Simulation summary

Task: estimate the PBE0-D3(BJ)//ωB97X-D3(BJ) result for the gas-phase ion-pair formation e⁻ + TiCl3(Me-amd) → TiCl2(Me-amd)⁺ + Cl⁻ + e⁻ (Me-amd: N,N'-dimethylacetamidinato) (remark: not checked against measurements).
Answer: 0 K thermochemical limit for the reaction 6.59 eV

Task: estimate the rev-vdW-DF2//r2SCAN+rVV10 result for the reaction O(surface) + Br2(g) → 2 Br(surface) + 1/2 O2(g) on SnO2(110) (rutile, initially clean) following 1:2 O-to-Br exchange of 3.1 O/nm² (1.29 nm² cell) (remark: not checked against measurements; sensitive to the slab's thickness).
Answer: mean energy change of the reaction on going from zero to this coverage -0.38 eV

Task: estimate the rev-vdW-DF2 result for the reaction Ti(CH3)2(Cp)* → Ti(CH3)2* + (Cp)* on Si/Ti-terminated Ti5Si3(0001) (remark: the saddle has no imaginary mode on a rigid slab; the program warned about an electronic state; the barrier may be far too high, as the path may not begin at the reactant's lowest pose; an earlier saddle may be higher).
Answer: dTS(Ti-C), breaking bond 2.93 Å, net Bader charge of the adsorbate at the transition state -1.13 e and zero-point energy correction to the forward activation energy 0.00 eV

Task: estimate the RPBE + harmonic transition-state theory on rescaled r2SCAN geometries and vibrations result for migration of the Br interstitial in Ti2N (space group P4_2/mnm) (in the slowest direction, within the (001) plane) (remark: not checked against measurements; the small cell strains the saddle, raising its energy; one saddle of the network is mostly a move of host atoms, with an assumed prefactor; rough, as the barrier is comparable to kT).
Answer: base-10 logarithm of the diffusivity D (m²/s) at 100 °C -35.4, base-10 logarithm of the diffusivity D (m²/s) at 400 °C -22.6, base-10 logarithm of the diffusivity D (m²/s) at 800 °C -16.7, activation energy for diffusion from the Arrhenius slope at 400 °C 2.12 eV and log₁₀ of the diffusivity prefactor in m²/s at 400 °C -6.7

Task: estimate the LAK on r2SCAN geometries result for an O atom (bonded to 2 In and 1 Zn; 2.97 Å from the defect) at interstitial H (charge +1; as a hydroxyl; nearest metals Zn at 2.5 Å, In at 2.6 Å, In at 2.7 Å, Zn at 2.9 Å and In at 3.1 Å) in amorphous In-Ga-Zn-O (In:Ga:Zn = 2:1:2) (remark: such values missed their lab check; a learned potential made the glass).
Answer: oxygen-17 quadrupolar coupling C_Q -5.52 MHz

Q: What does TASK give for a near-interface O_i at the GaN(0001)/HfO2 interface (0.5 Å into the GaN from interface 1, the Ga face, (0001), of GaN against HfO2, bonded to 4 Ga at charge +1, bonded to 1 Ga + 1 Hf + 1 N at charge 0) (remark: one site in one model; includes a wider rearrangement of the stack; the defect moves or rebonds away from this site; its depth differs with its charge; the same calculation in HSE06 missed its lab check)?
A: The ε(+1/0) − E_VBM, GaN is 0.97 eV.

Task: estimate the PBEsol on r2SCAN geometries result for vacancy-assisted K migration in Ti3SiC2 (space group P6_3/mmc) (on Si's site, paired with a vacancy of Si) (remark: the same calculation in r2SCAN missed its lab check; diffusion in real samples may be far faster).
Answer: activation energy for diffusion including the vacancy formation energy relative to bulk silicon 3.45 eV

Task: estimate the PBE0-D3(BJ)/SMD//B3LYP-D4 result for the aqueous cleavage of the Si-O bond of Si(OH)3-OPO(OH)2 (a cluster model of phosphosilicate glass) by HF with HCl (3 further explicit waters, etchant at 1 mol/L, its parts already together, associative path) (remark: this method missed its lab check; the change with temperature is unreliable).
Answer: log10(k_Eyring/s⁻¹) per bond at 80 °C with 1 mol/L pre-associated etchant 5.7

Q: What does rev-vdW-DF2 give for the reaction Ni(acac)2* → Ni(acac)* + acac* on Al/Ni-terminated NiAl(110) precovered with 11.0 H per nm² (1.64 nm² cell, acac: acetylacetonate) (remark: the saddle has no imaginary mode on a rigid slab; DFT didn't follow the whole path; the saddle is mainly another motion than the bond's breaking)?
A: The dTS(Ni-O), breaking bond is 1.99 Å, the net Bader charge of the adsorbate at the transition state is -1.47 e and the zero-point energy correction to the forward activation energy is -0.04 eV.

Q: What does PBEsol ΔSCF on r2SCAN+rVV10 geometries give for a surface In atom (bonded to 5 O, and to O of the adsorbate; 1.7 Å below the adsorbate-free surface's top heavy atom; one of 2 alike) beside reacted acetic acid (split into C2H3O2 (on In) and H (on O)) on hydroxylated (111) surface of bixbyite-type In2O3 with a bridging OH coverage of 3.4 nm⁻² (coverage 0.56 per nm²) (remark: other products may be lower)?
A: The binding energy offset of the indium 3d5/2 photoemission peak from the substrate's own peak is 0.32 eV.

Q: What does TASK on r2SCAN geometries give for Ge-substituted InAlP2 (P-4m2, 12.5% of the Al sublattice, dopant concentration 1.4×10²¹ cm⁻³) (ordered alloy, periodic array of neutral dopants, at the undoped r2SCAN lattice, no spin-orbit coupling) (remark: not checked against measurements)?
A: The theoretical mean energy of the majority-spin in-gap impurity band above the valence band maximum is 1.87 eV, the theoretical E_min − E_VBM for the majority-spin impurity band in the gap is 1.60 eV, the theoretical top of the majority-spin in-gap impurity band relative to the VBM is 1.97 eV, the occupied fraction of the impurity-derived majority-spin gap states is 99 %, the Ge character of the majority-spin in-gap impurity band is 29 % and the combined contribution of the sites adjacent to the Ge dopant to the spin-majority defect band in the gap is 47 %.

Q: What does transition-state theory with Eckart tunneling on CCSD(T)//ωB97X-D3(BJ) give for the gas-phase ligand exchange TiCpCl3 + AlH3 → TiHCl3 + AlH2Cp (remark: not checked against measurements; in ωB97M-V at 300 °C it's limited by the products' separation, so only an upper bound; one step's saddle wasn't found in DFT; its basis overbinds saddles with such heavy atoms, so the barrier is probably too low)?
A: The log10 rate constant (cm3 molecule-1 s-1, 100 °C, high-P limit) is -26.3, the log10 rate constant (cm3 molecule-1 s-1, 200 °C, high-P limit) is -22.4, the log10 rate constant (cm3 molecule-1 s-1, 300 °C, high-P limit) is -19.8 and the log10 rate constant (cm3 molecule-1 s-1, 400 °C, high-P limit) is -18.1.

Q: What does HSE06 on r2SCAN geometries give for an O atom (bonded to 2 In and 2 Ga at 1.91 to 2.20 Å) in amorphous In-Ga oxide (In:Ga = 1:1) (defect-free, quenched sample 6) (remark: such values missed their lab check; a learned potential made the glass)?
A: The oxygen-17 quadrupolar coupling C_Q is 2.39 MHz.

Task: estimate the RPBE on r2SCAN geometries result for vacancy-assisted La migration in Nb2N (space group P-31m) (on Nb's site, paired with a vacancy of Nb) (remark: the same calculation in r2SCAN missed its lab check).
Answer: extrinsic diffusion activation energy (fixed vacancy concentration) 2.69 eV

Q: What does r2SCAN give for an O atom (bonded to 2 In, 1 Ga and 1 Zn at 1.87 to 2.20 Å) in amorphous In-Ga-Zn-O (In:Ga:Zn = 3:2:1) (defect-free, quenched sample 8) (remark: such values missed their lab check; a learned potential made the glass)?
A: The oxygen-17 quadrupolar coupling C_Q is -2.78 MHz and the asymmetry ηQ of the quadrupole coupling tensor is 0.78.

Task: estimate the PBEsol on HSE06 geometries result for Nb on Zr's site next to Si on Zr's site in monoclinic ZrO2 (space group P21/c) (charge -1, spin 1, about C1 symmetry, nucleus: O with 3 Zr at 2.13 to 2.25 Å and 1 Nb at 2.21 Å, 2.21 Å from the atom with the most spin).
Answer: ¹⁷O Fermi contact term 2.35 MHz, A_dip(¹⁷O) (A∥ = A_iso + 2A_dip) 1.46 MHz, ¹⁷O quadrupole coupling constant -1.03 MHz and spin density integrated over the atom's Voronoi cell 0.057 electrons